DFT results

H$_3$O⁺-assisted Si–O scission of Si(NH$_2$)$_2$(OH)-OSiH$_3$ (SiON cluster model) by HF in water, 3 further explicit waters, etchant at 1 mol/L, its parts already together, associative path by PBE0-D3(BJ)/SMD//B3LYP-D4 (remark: this method missed its lab check; the change with temperature is unreliable; probably overstates the barrier, as another protonated group would leave first) -> log10 of the Eyring rate per bond in s⁻¹ (80 °C, 1 mol/L of preassociated etchant) 6.9
bare Cu(100), reaction Hf(NEtMe)4 → C12H31HfN4* + H* (by C-H scission; Hf(NEtMe)4 = tetrakis(ethylmethylamido)hafnium), 1.01 nm² cell by rev-vdW-DF2//r²SCAN+rVV10 (remark: not checked against measurements) -> reaction energy (from the separated reactants to the adsorbed products, with the surface annealed) -1.19 eV
rhodium monosilicide (RhSi) (P2$_1$3), unsupported Ø 0.46 nm nanowire with [100] axial orientation, made, 6 atoms per repeat, as Rh3Si3 by r2SCAN meta-GGA (remark: partly reconstructed from the ideal cut) -> density of states at the Fermi level 0.493 states/(eV atom)
GaN (wurtzite), La content 33.3% of cation sites, (0001) film at 0% biaxial strain, one quasi-random Ga32La16N48 cell, single domain by r2SCAN meta-GGA (remark: not checked against measurements) -> piezoelectric constant e33 0.95 C/m², piezoelectric constant e31 -0.95 C/m², piezoelectric constant e15 -0.68 C/m², piezoelectric constant e31,f of a clamped film -1.40 C/m²
gas-phase reaction SiBrCl3 → SiBrCl2 + Cl by optB88-vdW//PBE0-D3(BJ) (remark: not checked against measurements) -> reaction enthalpy at 298 K 423.4 kJ/mol
magnesium monoxide (MgO), interstitial Ar atom ($\mathrm{Ar_{i}}$) by HSE06 hybrid DFT (remark: the carriers may be the host's own; a lower state may be missing; this method missed its lab check) -> lowest stable charge 0.00 e
an isolated pair of neutral H and Sb atoms, lowest electronic state found, the interaction energy over the bare nuclei's repulsion by scalar-relativistic r²SCAN (remark: not checked against measurements) -> screening function (1.2 Å apart) 0.00245, screening function (1.3 Å apart) -0.000705, screening function (1.4 Å apart) -0.00297
underdense amorphous InGaZnO$_4$ of density 5.53 g/cm³, O atom (bonded to 1 In, 1 Ga and 1 Zn at 1.83 to 2.18 Å), defect-free, quenched sample 3 by r2SCAN meta-GGA (remark: such values missed their lab check; a learned potential made the glass) -> quadrupole coupling C_Q of ¹⁷O 4.46 MHz, field-gradient asymmetry η 0.44
AlN (wurtzite), Sc content 41.7% of cation sites, stress-free, one quasi-random Al28Sc20N48 cell, single domain by DFT (PBEsol) -> elastic constant C11 284 GPa, elastic constant C12 153 GPa, elastic constant C13 138 GPa, elastic constant C33 142 GPa, elastic constant C44 100 GPa
hydroxylated ($\bar{1}$11) surface of monoclinic ZrO$_2$, with 4.5 bridging OH groups per nm², reaction O-H* + MoCl5 → O-MoCl4* + HCl at a full inhibitor layer of butanethiol (bound by BuSH + OH* → C4H9S* + H2O; 3.0 per nm²), less one molecule per cell,, 1.33 nm² cell by HSE06-D3(BJ)//r²SCAN+rVV10 (remark: not checked against measurements; from a constrained structure, not a true saddle; the true top may be higher) -> transition-state energy (relative to the separated reactants) -1.03 eV, activation barrier (from the adsorbed state) 1.55 eV, shift of the transition-state energy by the inhibitor (inhibited less uninhibited surface, each at its best site) 1.41 eV
elemental silicon (Si), interstitial Cd atom ($\mathrm{Cd_{i}}$), net spin 0 μB at charge +2 and 1 μB at charge +1 by HSE06 hybrid DFT (remark: one charge is never the lowest (negative U); such values missed their lab check) -> relaxation energy (charge +2, from the geometry of charge +1) 0.01 eV, Huang Rhys factor (charge +2, from the geometry of charge +1) 0.34, effective phonon energy (charge +2, along the +2/+1 configuration coordinate) 32 meV, relaxation energy (charge +1, from the geometry of charge +2) 0.01 eV, Huang Rhys factor (charge +1, from the geometry of charge +2) 0.33, effective phonon energy (charge +1, along the +2/+1 configuration coordinate) 31 meV
tetragonal (P42/nmc) HfO$_2$ doped with 6.25 at.% Si (cation basis), stress-free, one quasi-random Hf30Si2O64 cell by r²SCAN+rVV10 (remark: this method missed its lab check; the tetragonal cell is distorted, and is tetragonal only on average) -> energy relative to the polar Pca21 phase -13.3 meV per formula unit
one strontium atom on an unsupported, defect-free monolayer of 1H-MoTe$_2$ by RPBE on r²SCAN+rVV10 geometries (remark: not checked against measurements; assumes that the spin changes freely) -> barrier to pass through the sheet from where it lands 3.13 eV
the gas-phase dissociative electron attachment e⁻ + TeHMe → TeMe + H⁻ by PBE0-D3(BJ)//ωB97X-D3(BJ) (remark: not checked against measurements) -> thermochemical threshold energy at 0 K 2.04 eV
CCCHCHCCO* → CCHCHCC* + CO* on Mo(111) by optB88-vdW//rev-vdW-DF2 (remark: the same calculation in rev-vdW-DF2 missed its lab check; the saddle has no imaginary mode on a rigid slab) -> activation barrier from the adsorbed reactant 0.68 eV
an O vacancy with added N near the interface of amorphous Al2O3 on amorphous InGa3Zn2O8, 0.4 Å into the amorphous Al2O3 from interface 2 by HISS (remark: one site in one model; includes a wider rearrangement of the stack; a lower structure may be missing; an unsure charge correction; not checked against measurements) -> passivation reaction energy (negative if exothermic) exchanging atoms with N2 molecules (Fermi level at mid-gap of amorphous InGa3Zn2O8) 0.80 eV, passivation reaction energy (negative if exothermic) from NH3, releasing 3/2 H2 (Fermi level at mid-gap of amorphous InGa3Zn2O8) 2.02 eV